Calculated properties

pristine Ti(0001) surface, reaction WF6 → WF5* + F* (dissociative adsorption), surface supercell of 1.19 nm² by r2SCAN+rVV10 (remark: other bonds change too; r2SCAN+rVV10's magnetism here may be an artefact) → ZPE(product) − ZPE(separated reactants) -0.05 eV
Ge(111) with a single hydrogen atom chemisorbed on each first-layer germanium atom, etch step H(g) → H (on the site's own Ge), with the surface's Ge-Ge (the named bond) parted (the first reaction of H• near the Ge-Ge back bond of (*Ge)2GeH2; once the site has reacted with 1 H2), in-plane cell area of 1.25 nm² by r2SCAN+rVV10 → ZPE correction to ΔE_rxn (product relative to separated reactants) 0.19 eV
a-Si₃N₄ with 4.3 NH₂/nm² and 4.3 NH/nm², etch step (*N)3Si(OH) + H2O(g) → (*N)2Si(OH)2 + *NH (H2O breaking the Si-N back bond, with a neighbouring group of the surface as the proton's relay), cleavage of the 1.73 Å bond of the Si initially coordinated by O at 1.65 Å and N at 1.73, 1.78 and 1.79 Å, cell area 1.16 nm² by r2SCAN+rVV10 (remark: its edge-sharing tetrahedra may be unusually reactive; one patch of a glass that a learned potential made; one site of one small amorphous model; the surface is metastable, as it has a lower form) → ZPE correction to ΔE_rxn (product relative to separated reactants) 0.17 eV
otherwise H-terminated Si(110), reaction Br* + H* → HBr(g) (recombinative desorption) at two top atoms that face each other across a trough (Ge-Br and Ge-H), surface supercell of 1.25 nm² by r2SCAN+rVV10 → change in zero-point energy on reaction to the separated products -0.08 eV
clean AlN(0001)-(2×2) surface with Al adatoms, reaction SiH2Cl2(g) → SiH2Cl* + Cl* (dissociative adsorption; SiH2Cl goes to the Al rest atom and Cl to the Al adatom) at an adatom and the nearest rest atom (bare Al and bare Al), simulation cell of area 1.00 nm² by r2SCAN+rVV10 (remark: other bonds change too; the product isn't quite the equation's) → ZPVE correction to the reaction energy from separated reactants to the product -0.03 eV
fluorinated α-Al2O3(0001), with 15.3 F per nm², ligand transfer F* + SiH2Cl2 → Cl* + SiH2FCl, which hands Cl to a top Al atom (originally bonded to 3 O and 3 F), 1.37 nm² cell by r2SCAN+rVV10 (remark: a surface atom is also pulled from its site; the product has a lower form) → zero-point vibrational energy correction to the overall reaction energy, separated reactants to separated products -0.02 eV
Si(001)-(2×1) with no spectator adsorbates around the reaction site, reaction Ge2H5* → GeH2* + GeH3* (decomposition of an adsorbed fragment; the group's GeH3 moves to a surface Si atom that is bonded to its site, and its Ge atom bonds to a surface Si atom that is bonded to its site) at neighbouring atoms of two dimers in one row (Si-Ge2H5 and Si-H), surface supercell of 2.36 nm² by r2SCAN+rVV10 (remark: a state with two lone dangling bonds may have a lower, spin-polarized form; other bonds change too; the reference surface relaxed to a lower form) → zero-point energy correction to the reaction energy 0.03 eV